Simulation summary

| formula | symmetry | theory | result |
|---|---|---|---|
| Rh2IrAl3 | P4/mmm | r2SCAN | imaginary part of the interband dielectric function at 3 eV 12; imaginary part of the interband dielectric function at 5 eV 5.9 |
| Ti6MoRu | I4/mmm | r2SCAN | imaginary part of the interband dielectric function at 0.5 eV 83; imaginary part of the interband dielectric function at 0.75 eV 64; imaginary part of the interband dielectric function at 1 eV 37; imaginary part of the interband dielectric function at 1.25 eV 26; imaginary part of the interband dielectric function at 1.5 eV 22; imaginary part of the interband dielectric function at 2 eV 27 |
| Sr2CoTiO6 | P4/mmm | r²SCAN+U | imaginary part of the interband dielectric function at 0.5 eV 3.7; imaginary part of the interband dielectric function at 0.75 eV 3.2; imaginary part of the interband dielectric function at 1 eV 3.4; imaginary part of the interband dielectric function at 1.25 eV 3.9; imaginary part of the interband dielectric function at 1.5 eV 3.7; imaginary part of the interband dielectric function at 2 eV 7.9 |
| Nb2V3Ga | P6_3/mmc | r2SCAN | imaginary part of the interband dielectric function at 0.5 eV 98; imaginary part of the interband dielectric function at 0.75 eV 62; imaginary part of the interband dielectric function at 1 eV 52; imaginary part of the interband dielectric function at 1.25 eV 40; imaginary part of the interband dielectric function at 1.5 eV 30; imaginary part of the interband dielectric function at 2 eV 26 |
| La12Rh6Sn | Im-3 | r2SCAN | imaginary part of the interband dielectric function at 0.5 eV 58; imaginary part of the interband dielectric function at 0.75 eV 43; imaginary part of the interband dielectric function at 1 eV 43; imaginary part of the interband dielectric function at 1.25 eV 39; imaginary part of the interband dielectric function at 1.5 eV 28; imaginary part of the interband dielectric function at 2 eV 17 |
| Y6CuAg5 | Immm | r2SCAN | imaginary part of the interband dielectric function at 0.5 eV 55; imaginary part of the interband dielectric function at 0.75 eV 52; imaginary part of the interband dielectric function at 1 eV 25; imaginary part of the interband dielectric function at 1.25 eV 10; imaginary part of the interband dielectric function at 1.5 eV 6.5; imaginary part of the interband dielectric function at 2 eV 5.9 |
| LaZrAs2 | R-3m | r2SCAN | imaginary part of the interband dielectric function at 3 eV 10; imaginary part of the interband dielectric function at 5 eV 10 |
| Hf5Si3 | P6_3/mcm | r2SCAN | imaginary part of the interband dielectric function at 0.5 eV 48; imaginary part of the interband dielectric function at 0.75 eV 37; imaginary part of the interband dielectric function at 1 eV 25; imaginary part of the interband dielectric function at 1.25 eV 22; imaginary part of the interband dielectric function at 1.5 eV 24; imaginary part of the interband dielectric function at 2 eV 23 |
| BiAs3 | R-3m | r²SCAN+rVV10 | imaginary part of the interband dielectric function at 0.5 eV 48; imaginary part of the interband dielectric function at 0.75 eV 35; imaginary part of the interband dielectric function at 1 eV 26; imaginary part of the interband dielectric function at 1.25 eV 27; imaginary part of the interband dielectric function at 1.5 eV 27; imaginary part of the interband dielectric function at 2 eV 21 |
| Y4CuZn3 | P4/mmm | r2SCAN | imaginary part of the interband dielectric function at 0.5 eV 38; imaginary part of the interband dielectric function at 0.75 eV 23; imaginary part of the interband dielectric function at 1 eV 19; imaginary part of the interband dielectric function at 1.25 eV 17; imaginary part of the interband dielectric function at 1.5 eV 16; imaginary part of the interband dielectric function at 2 eV 15 |
| Ca2Mg3Ir | P63/mmc | r2SCAN | imaginary part of the interband dielectric function at 3 eV 6.8; imaginary part of the interband dielectric function at 5 eV 2.2 |
| TiV2AuN | P4/mmm | r2SCAN | imaginary part of the interband dielectric function at 0.5 eV 30; imaginary part of the interband dielectric function at 0.75 eV 22; imaginary part of the interband dielectric function at 1 eV 26; imaginary part of the interband dielectric function at 1.25 eV 29; imaginary part of the interband dielectric function at 1.5 eV 29; imaginary part of the interband dielectric function at 2 eV 25 |
| MoRu7 | P-6m2 | r2SCAN | imaginary part of the interband dielectric function at 0.5 eV 152; imaginary part of the interband dielectric function at 0.75 eV 71; imaginary part of the interband dielectric function at 1 eV 51; imaginary part of the interband dielectric function at 1.25 eV 46; imaginary part of the interband dielectric function at 1.5 eV 44; imaginary part of the interband dielectric function at 2 eV 50 |
| MnPd3 | I4/mmm | r2SCAN | imaginary part of the interband dielectric function at 3 eV 14; imaginary part of the interband dielectric function at 5 eV 5.7 |
| VRhPt2 | P4/mmm | r2SCAN | imaginary part of the interband dielectric function at 0.5 eV 71; imaginary part of the interband dielectric function at 0.75 eV 52; imaginary part of the interband dielectric function at 1 eV 43; imaginary part of the interband dielectric function at 1.25 eV 45; imaginary part of the interband dielectric function at 1.5 eV 44; imaginary part of the interband dielectric function at 2 eV 45 |
| La3Rh7Au2 | R-3m | r2SCAN | imaginary part of the interband dielectric function at 3 eV 17; imaginary part of the interband dielectric function at 5 eV 8.4 |